Simulation summary

The (10-10) surface of MnCoS2 (P-3m1) (8.5 Å film) was studied in DFT (PBEsol), where its vacuum work function equals 5.1 eV.
Within DFT (PBE), a sheet of SnGeTe3Se (remark: doubtful) is found to have a vacuum work function of 5.3 eV.
Within DFT (PBEsol), the (100) surface of PtPdSi (C2/m) (9.8 Å film) is found to have a vacuum work function of 4.8 eV.
An ultrathin sheet of SbScSe2Te (R3m, rhombohedral) (3 layers) was studied in PBE+D3(BJ) (remark: doubtful), where its vacuum work function equals 6.1 eV.
Within DFT (PBEsol), a (110)-oriented surface of Fe2CoNi intermetallic (P4/mmm, tetragonal) (4.1 Å film) is found to have a vacuum work function of 4.9 eV.
Within MS2, the (0001) hexagonal close-packed zinc surface (12.4 Å film) is found to have a vacuum work function of 4.1 eV. In the lab, it shows a work function of 4.26 eV ((0001) face, photoelectric).
The (110) surface of B2 RuTi (Pm-3m) (8.7 Å film) was studied in DFT (PBEsol), where its vacuum work function equals 4.7 eV.
Within DFT (PBE), the (111) L12 Fe3Ni surface (8.1 Å film) is found to have a vacuum work function of 5.0 eV.
A slab cut parallel to the (11-20) plane of bismuth (about 9 Å thick, with Sn for the outermost Bi) was studied in DFT (PBEsol), where its vacuum work function equals 4.2 eV.
A (100)-oriented surface of TiPdSi2 (titanium palladium silicide) (Pmn21, orthorhombic) (7.8 Å film) was studied in PW91, where its vacuum work function equals 4.5 eV.
A (11-20)-oriented surface of TiMoC (titanium molybdenum carbide) (P3m1, trigonal) (4.5 Å film) was studied in DFT (PBE), where its vacuum work function equals 3.5 eV.
Within DFT-LDA, the (001) FeB-type titanium monosilicide surface (4.9 Å film) is found to have a vacuum work function of 4.6 eV.
The (110) surface of Ti2CN (P4/mmm) (6.4 Å film) was studied in DFT (PBEsol), where its vacuum work function equals 3.6 eV.
An arsenic dopant on a sulfur site (As_S) (next to 2 Mo and 1 Nb) in a sheet of NbMoS4 (niobium molybdenum sulfide) (4.17% As) was studied in DFT (PBEsol), where its vacuum work function equals 6.0 eV.
Within DFT (PBE), the (110) CsCl-type iron monoaluminide surface (10.2 Å film) is found to have a vacuum work function of 4.6 eV.
A (010)-oriented surface of Co2AgCu intermetallic (Cm, monoclinic) (6.5 Å film) was studied in DFT (PBEsol), where its vacuum work function equals 4.5 eV.
Within DFT-LDA, a (010)-oriented surface of NiAuSn8 intermetallic (C222, orthorhombic) (5.7 Å film) (remark: doubtful: the k-mesh, or the interpolation on it, may be too coarse) is found to have a vacuum work function of 4.4 eV.
Within r2SCAN+SOC, a (110) film of Au3CuIn2 (about 8 Å thick, with Al for the outermost In) is found to have a vacuum work function of 4.8 eV.
A (100) film of MgW (about 12 Å thick, with Zn for the outermost Mg) was studied in DFT (PBE), where its vacuum work function equals 3.8 eV.
Within DFT-LDA, the (010) orthorhombic tungsten diphosphide surface (22.2 Å film) is found to have a vacuum work function of 5.1 eV.
The (101) surface of Zr2Si (I4/mcm) (8.2 Å film) was studied in vdW-DF-cx, where its vacuum work function equals 3.0 eV.
the (110) CNSc2 surface (P4/mmm, tetragonal) (11.5 Å film) was studied in DFT (PBE), where its vacuum work function equals 4.1 eV.
Within DFT (PBE), the (010) surface of PdNiGe2 (Pmc21) (11.9 Å film) is found to have a vacuum work function of 4.3 eV.
Within DFT-LDA, the (110) NaCl-type lanthanum monoselenide surface (6.3 Å film) is found to have a vacuum work function of 2.8 eV.
The (001) surface of W2MoSi6 (C2/m) (4.5 Å film) was studied in r2SCAN meta-GGA, where its vacuum work function equals 4.7 eV.
The (100) surface of CoNi2Si6 (Immm) (3.8 Å film) was studied in r2SCAN meta-GGA, where its vacuum work function equals 4.7 eV.
Within DFT (PBE), a silicon dopant on a phosphorus site (Si_P) in a sheet of IPZn2 (1 in 9) (remark: doubtful) is found to have a vacuum work function of 4.4 eV.
A sheet of TaSSe (P21/m) (2 layers) was studied in rev-vdW-DF2, where its vacuum work function equals 5.0 eV.
Within DFT (PBEsol), the (001) rutile molybdenum dioxide surface (P42/mnm, tetragonal) (8.0 Å film) is found to have a vacuum work function of 4.1 eV. Experiment gives MoO2 (P21/c) a work function of 5.9 eV (photoemission spectroscopy).
Within PBE+D3(BJ), an ultrathin sheet of GeSe4Sn2Te2 is found to have a vacuum work function of 5.3 eV.
Within r2SCAN meta-GGA, an ultrathin sheet of MgSiTe3 (R3m, rhombohedral) (3 layers) (remark: doubtful) is found to have a vacuum work function of 5.9 eV.
Within DFT (PBEsol), a (110)-oriented surface of Fe4Ni intermetallic (I4/m, tetragonal) (8.8 Å film) is found to have a vacuum work function of 4.2 eV.